Simulation summary

According to GAM, a (001) surface slab of La3Ag2Al4 (around 8 Å in thickness, indices relative to the ordered structure's axes, outermost Al exchanged for In) has a density of states within about 0.2 eV of the Fermi level of 0.781 states/eV per atom. According to DFT (PBEsol), Ti6CN2O3 in C2/m has an energy of formation of -2.17 eV per atom.